First-principles data

Crystal & Symmetry & System & Theory & Result & observed \\
\hline
Al4PAsSb2 & Cm & - & DFT (r2SCAN) & theoretical density 3.736 g/cm3; mean distance to the closest neighbouring atom 2.476 Å; unit-cell edge length a 13.82 Å; cell parameter along the b axis 4.152 Å; lattice parameter c 7.191 Å; β (conventional cell) 99.99 ° & - \\
TaNbAg & P4/nmm & - & hybrid DFT (HSE06) & atomic volume 18 Å³ per atom & - \\
rock-salt BaO & Fm-3m & - & hybrid DFT (HSE06) & computed bandgap 3.3 eV & band gap 4.0 eV (rocksalt) \\
molybdenum dinitride & P-6m2 & at 5 gigapascals & MS2 & computed bandgap 0.9 eV & - \\
ZrWS2Te2 & P3m1 & - & rVV10 & C33 46.81 GPa; C44 7.94 GPa; ν (Hill average) 0.389 & - \\
CsYMgSe3 & Cmcm & - & DFT (PBEsol) & electron effective mass m* 0.55 m₀ & - \\
InGa3Sb4 & P-43m & - & hybrid DFT (HSE06) & computed minimum direct band gap 0.445 eV; directionally averaged hole effective mass (harmonic mean) 0.065 m₀ & Ga0.75In0.25Sb (alloy, F-43m): band gap 0.5 eV (polycrystal, 300 K, electrical and optical) \\
CrIn2SbO8 & Cmmm & - & DFT (r2SCAN) & electron effective mass m* 1.09 m₀ & - \\